Computed values

triclinic CuMoF₆ in P-1, triclinic
functional: r²SCAN+U
bulk over shear modulus: 1.43
longitudinal sound speed: 3.66 km/s
transverse sound speed: 2.20 km/s
mean sound speed: 2.43 km/s
Debye temperature: 309 K
minimum lattice thermal conductivity: 0.82 W/(m K)

Li6FeF8 in Immm
functional: HSE06
calculated band gap: 4.19 eV

cubic Sc₁₂Co₆Cu in Im-3, cubic
functional: r2SCAN
magnetisation: 0.036 T
spin polarisation at Fermi level: 28 %

monoclinic Al₇BN₈ in Cm, monoclinic
functional: r2SCAN
distance to the next valence band: 0.04 eV

Ta3Te4Se2 in C2/m
functional: r²SCAN+rVV10
mean Bader basin volume (Ta): 15.0 Å³
mean Bader basin volume (Te): 31.9 Å³
mean Bader basin volume (Se): 27.7 Å³

orthorhombic BaSrRhAs in Amm2, orthorhombic
functional: r²SCAN+rVV10
volume: 27.8 Å³/atom

cubic TbCu₄Ag in F-43m, cubic
functional: r2SCAN
plasma frequency: 3.37 eV
rms Fermi velocity: 3.48 ×10⁵ m/s
resistivity times mean free path: 18.2 ×10⁻¹⁶ Ω m²

orthorhombic C₂H₃Cl₃GaN in Pnma, orthorhombic
functional: r²SCAN+rVV10
hole mass (along b): 1.9 m_e
hole mass (along c): 4.8 m_e
hole mass (along a): 14 m_e

monoclinic Rb₂CrF₈ in C2/m, monoclinic
functional: HSE06
sizes of the largest moments within atomic spheres (Cr): 0.84 μB
sizes of the largest moments within atomic spheres (F): 0.48 μB

orthorhombic Y₂TiSnO₇ in Imma, orthorhombic
functional: r2SCAN
electron mass (along b): 1.8 m_e
electron mass (along a): 2.2 m_e
electron mass (along c): 3.2 m_e

tetragonal Pt₅Ag₂ZnB₂ in P4/mbm, tetragonal
functional: r2SCAN
electrons per atom (filled shells, B 2p): 2.5
band centre from the Fermi level (filled shells, B 2p): -5.60 eV

rhombohedral La₈As₄PS₃ in R-3m, rhombohedral
functional: r²SCAN+rVV10
remark: metallic, and in good metals electrons carry most of the heat
electronic thermal conductivity by Wiedemann Franz at 300 K (r2SCAN): 34 W/(m K)
bulk over shear modulus: 1.70
longitudinal sound speed: 4.90 km/s
transverse sound speed: 2.81 km/s
mean sound speed: 3.12 km/s
Debye temperature: 308 K
minimum lattice thermal conductivity: 0.64 W/(m K)

ZrNiB4 in Cmmm
functional: r2SCAN
states at the Fermi level: 0.29 per eV per atom

Ta3W in P4/mmm
functional: r2SCAN
elastic constant (C11): 324 GPa
elastic constant (C12): 184 GPa
elastic constant (C13): 180 GPa
elastic constant (C33): 324 GPa
elastic constant (C44): 68.4 GPa
elastic constant (C66): 70.4 GPa

Sc2MgAg in Fm-3m
functional: r2SCAN
unscreened plasma energy of free electrons: 4.09 eV
lowest plasmon: 11.57 eV
sunlight absorbed by an opaque piece: 46 %
daylight through a 10 nm film: 31 %
mean interband ε2 from 800 to 2500 nm: 19

chalcopyrite AgGaTe₂
functional: r²SCAN+rVV10
mean Bader basin volume (Ag): 25.0 Å³
mean Bader basin volume (Ga): 18.1 Å³
mean Bader basin volume (Te): 38.7 Å³

perovskite EuScO₃
functional: r2SCAN
mean Bader charge (Eu): 2.06 e
mean Bader charge (Sc): 2.08 e
mean Bader charge (O): -1.38 e

triclinic AuNp(PO₄)₂ in P-1, triclinic
functional: HSE06
calculated band gap: 1.37 eV

Zr3TaS8 in R-3m
functional: r²SCAN+rVV10
interband ε2 (3 eV): 6.8
interband ε2 (5 eV): 5.7

monoclinic TaW₂Mo₈ in C2/m, monoclinic
functional: r2SCAN
absorption of a small sphere in water (400 to 700 nm): 9.5 μm²/μm³
absorption of a small sphere in water (700 to 1350 nm): 4.3 μm²/μm³

orthorhombic Sc₆PdCu₂ in Immm, orthorhombic
functional: r2SCAN
states at the Fermi level per eV per atom of its element (Sc 3d): 0.90
states at the Fermi level per eV per atom of its element (Pd 4d): 0.12
states at the Fermi level per eV per atom of its element (Cu 3d): 0.087

tetragonal ScMg₃Cu₄ in P4/mmm, tetragonal
functional: r2SCAN
shear modulus: 43.5 GPa
Young's modulus: 110 GPa
Poisson ratio: 0.27
density: 4.92 g/cm³
hydrostatic bulk modulus: 80.0 GPa
universal anisotropy index: 1.1

triclinic C₈H₈N₆O₃ in P-1, triclinic
functional: r²SCAN+rVV10
mean Bader charge (C): 0.69 e
mean Bader charge (H): 0.24 e
mean Bader charge (O): -0.59 e
mean Bader charge (N): -0.95 e

monoclinic Ag₂AuTe₅ in C2/m, monoclinic
functional: r²SCAN+rVV10
volume: 26.5 Å³/atom

Ca2MnPt3 in R-3m
functional: r2SCAN
states at the Fermi level per eV per atom of its element (Ca 3d): 0.26
states at the Fermi level per eV per atom of its element (Mn 3d): 0.40
states at the Fermi level per eV per atom of its element (Pt 5d): 0.20

Rb2PaUS6 in Fm-3m
functional: r²SCAN+rVV10
volume: 28.3 Å³/atom

triclinic Gd(SeO₃)F in P-1, triclinic
functional: HSE06
calculated band gap: 5.73 eV

monoclinic Mg₄SnBi in C2/c, monoclinic
functional: r2SCAN
volume: 25.9 Å³/atom

tetragonal Ca₂Pd₃Ge₄Si in P-4m2, tetragonal
functional: r2SCAN
states at the Fermi level per eV per atom of its element (Ca 3d): 0.27
states at the Fermi level per eV per atom of its element (Pd 4d): 0.23
states at the Fermi level per eV per atom of its element (Ge 4s): 0.051
states at the Fermi level per eV per atom of its element (Ge 4p): 0.42
states at the Fermi level per eV per atom of its element (Si 3p): 0.14

orthorhombic LiAl(CN₂)₂ in Pbcn, orthorhombic
functional: r²SCAN + spin-orbit coupling
valence spin splitting: 0.00 meV
valence spin splitting coefficient α: 0.00 eV Å
conduction spin splitting: 0.00 meV
conduction spin splitting coefficient α: 0.00 eV Å

tetragonal Ca₂Ir₃AuGa₄ in P-4m2, tetragonal
functional: r2SCAN
states at the Fermi level: 0.37 per eV per atom

rhombohedral Ca₃Pd₇Au₂ in R-3m, rhombohedral
functional: r2SCAN
unscreened plasma energy of free electrons: 3.37 eV
least unscreened plasma energy over polarisations: 3.10 eV
lowest plasmon: 8.90 eV
plasmonic quality −ε1/ε2 at 633 nm: 0.44
sunlight absorbed by an opaque piece: 39 %
daylight through a 10 nm film: 28 %